Calculations on Na8SnGeO6 [P1] with PBE (remark: doubtful: it includes the strain energy of another functional's geometry) yield an energy of mixing from Na4SnO3 and Na4GeO3 in the P1 structure of 1.536 meV/atom.